[r²SCAN on r²SCAN+rVV10 geometries] hydroxylated monoclinic ZrO2(-111), with 4.5 bridging OH per nm², surface Zr atom (bonded to 6 O, and to Br of the adsorbate; 1.5 Å below the adsorbate-free surface's top heavy atom; one of 2 alike) beside intact adsorbed HfBr4, coverage 0.75 per nm² (remark: a bond of the surface opens): ground-state partial charge on Zr from Bader analysis = 2.62 e, final-state Bader charge of Zr, including the core-hole charge = 2.65 e, initial-state ΔBE(Zr 3d5/2) range across like atoms (max − min) = 0.07 eV
[r2SCAN] interstitially incorporated Zr in amorphous Si₃N₄, total cell charge 0, mean over cells of the lowest-energy site (remark: a learned potential made the glass; the guest binds to a flaw of the glass in some cells): Bader partial charge of zirconium = 2.11 e, total magnetic moment = 0.0 μB
[r2SCAN] cubic Y2O3 (Ia-3), Zr on Y's site next to Zr on Y's site, charge 0, on the Y site with 6 O at 2.25 to 2.33 Å, atom: Zr with 6 O at 2.11 to 2.43 Å, part of the defect: ground-state q_Bader(Zr) = 2.25 e
[r2SCAN] Zr_Ru in a-Ru₄₆W₂₈N₂₆, mean value over the sites sampled (remark: a learned potential made the glass): Bader partial charge of zirconium = 1.70 e, volume enclosed by the zero-flux surfaces around Zr = 11.9 Å³, local magnetic moment of Zr = 0 μB, nearest-neighbour distance from Zr = 2.11 Å
[r2SCAN] AlN, Zr_{Al}-Ti_{Al} complex, charge -2, atom: Zr with 5 N at 2.09 to 2.62 Å and 1 Ti at 2.60 Å, part of the defect: ground-state q_Bader(Zr) = 1.45 e